Simulation summary

Task: estimate the r²SCAN result for Fe2Co3Ga (C2/m) (remark: doubtful: the cell and its end members may not have kept one structure).
Answer: energy of mixing from Co5Ga and Fe5Ga in the C2/m structure -92.46 meV/atom